* molybdenum silicide (MoSi₂) (I4/mmm, #139), cleavage fracture on a (001) plane decorated with Zr_Mo substitutional defects, C11b structure, Zr sheet of 2.44 nm⁻² or 1 per 4 primitive surface cells, uncharged cell, fracture plane between atomic layers spaced 1.33 Å, Si outermost on each face: r2SCAN+rVV10 on r2SCAN geometries (remark: not checked against measurements) change in the work of rigid separation from the pure host value, per zirconium atom -0.81 eV, ideal cleavage strength (rigid separation, estimated at the opening where the r2SCAN stress peaks) 34.4 GPa, relative change in peak traction compared with the pure crystal, estimated at the r2SCAN peak opening -5.4 %